{"compound": "tetragonal Fe-Mn-Pt compound Fe6MnPt", "space_group": "P4/mmm, tetragonal", "method": "DFT (PBEsol)", "formation energy per atom [eV atom⁻¹]": 0.03}